According to ωB97M-V//ωB97X-D3(BJ), the gas-phase dissociative electron attachment e⁻ + WCl5(NiPr2) → WCl5⁻ + NiPr2 (remark: not checked against measurements; far from the other functionals) has a minimum energy thermochemically required for the reaction at 0 K of -1.89 eV. According to ωB97M-V//ωB97X-D3(BJ), the gas-phase dissociative ionization e⁻ + MoO2H(iPr-amd) → MoO2H + iPr-amd⁺ (rearranged) + 2 e⁻ (iPr-amd: N,N'-diisopropylacetamidinato) (remark: not checked against measurements) has a minimum energy thermochemically required for the reaction at 0 K of 10.11 eV.